DFT results

With SevenNet-0 (machine-learned potential), we obtain for the neutral Si vacancy (next to 1 Ge, 4 Si, 3 Ta and 2 Ti) in Ta2Ti2Ge3Si5 (space group C2) (24-atom supercell, elemental reference states) an E_f of 1.2 eV. Calculations on the neutral Sc vacancy in ScYNa2Se4 (space group P2/m) (32-atom supercell, elemental reference states) with PET-OMat-S+D3(BJ) (machine-learned potential) yield an E_f of 7.6 eV. Calculations on the neutral Rh vacancy (12-fold site) in Rh3Ge2 (space group P-3m1) (Ge-rich limit, 30-atom supercell) with r²SCAN yield an E_f of 0.6 eV. With LDA, we obtain for the neutral Al vacancy (site 2 of 2) in Al3Ga4P7 (space group Imm2) (28-atom supercell, elemental reference states) (remark: doubtful: it includes the strain energy of another functional's geometry) an E_f of 5.1 eV. Calculations on the neutral Sn vacancy in SnGeTe3 (space group P-31m) (30-atom supercell, elemental reference states) with rVV10 yield an E_f of 1.8 eV. Calculations on the neutral Te vacancy (site 6 of 7) in Zn4Cd3Te7 (space group R3m) (42-atom supercell, elemental reference states) with MACE-MPA-0 (machine-learned potential) yield an E_f of 2.5 eV. With GGA-PBEsol, we obtain for a neutral Fe vacancy in Na2NiFeF7 (space group Imma) (44-atom cell, from the pure elements) (remark: not the ground state; doubtful) an E_f of 5.8 eV. With r2SCAN+rVV10, we obtain for a neutral Zn-on-Sc antisite in ScZnCrO4 (space group Imma) (28-atom cell, from the pure elements) an E_f of 6.5 eV. With PET-MAD-S 1.6 (machine-learned potential), we obtain for neutral antisite Pt on the Te sublattice in PtTi6Te2 (space group P-62m) (27-atom supercell, elemental reference states) an E_f of -0.1 eV. With GGA-PBEsol, we obtain for the neutral Te vacancy (site 2 of 6) in ordered Cd0.5Hg0.5Te (space group P3m1) (36-atom supercell, elemental reference states) an E_f of 2.8 eV. With HSE, we obtain for a neutral Hf vacancy (site 1 of 7) in Hf7TaC6N2 (space group Cm) (48-atom cell, from the pure elements) (remark: doubtful: it includes the strain energy of another functional's geometry) an E_f of 6.2 eV. With r²SCAN, we obtain for the neutral Si vacancy (site 2 of 3) in Si6CGe5 (space group P1) (36-atom supercell, elemental reference states) an E_f of 2.7 eV. Calculations on a neutral As vacancy (site 4 of 4) in Ga6PAs4Sb (space group Cm) (36-atom cell, from the pure elements) with PET-OMat-S (machine-learned potential) yield an E_f of 2.7 eV. With GGA-PBEsol, we obtain for neutral antisite Al on the In sublattice (site 2 of 3) in Al3Ga2In3As8 (space group Cm) (48-atom supercell, elemental reference states) (remark: doubtful: it relaxed to a cell whose proportions differ from the given one's by over 8%) an E_f of -0.6 eV. With r²SCAN, we obtain for the neutral Sb vacancy (8-fold site) in Ba7Sb4O (space group C2/m) (36-atom supercell, elemental reference states) an E_f of 4.0 eV. With GGA-PBEsol, we obtain for a neutral interstitial C atom in CuPtTi2 (space group P4/mmm) (32-atom supercell, elemental reference states) an E_f of -0.2 eV. Calculations on a neutral Se interstitial in ordered CdS0.2Se0.8 (space group I-4) (30-atom supercell, elemental reference states) with r²SCAN yield an E_f of 1.6 eV. With GGA-PBEsol, we obtain for a neutral interstitial H atom in RuMn2C6N6 (space group P-31m) (30-atom supercell, elemental reference states) an E_f of 0.9 eV. With rSCAN, we obtain for the neutral Cl vacancy in cesium hexachloroantimonate (CsSbCl6) (space group R-3) (32-atom supercell, elemental reference states) (remark: doubtful: it includes the strain energy of another functional's geometry) an E_f of 1.5 eV. Calculations on a neutral Pt vacancy in Lu4PtCd (space group F-43m) (24-atom cell, from the pure elements) with PET-OMat-S (machine-learned potential) yield an E_f of 3.6 eV. With LDA, we obtain for neutral antisite Se on the Cu sublattice in In2CuS2Se2 (space group C2) (35-atom supercell, elemental reference states) (remark: doubtful: it includes the strain energy of another functional's geometry) an E_f of 1.0 eV. With r²SCAN, we obtain for the neutral Cu vacancy in TiCuSrH6 (space group F-43m) (36-atom supercell, elemental reference states) (remark: doubtful: it includes the strain energy of another functional's geometry) an E_f of 0.6 eV. With SevenNet-l3i5 (machine-learned potential), we obtain for a neutral interstitial F atom in Cd6Se5Te (space group Pmm2) (24-atom supercell, elemental reference states) an E_f of -2.3 eV. Calculations on the neutral As vacancy (site 5 of 7) in Al4In4PAs7 (space group R3m) (48-atom supercell, elemental reference states) with GGA-PBEsol (remark: doubtful) yield an E_f of 2.3 eV.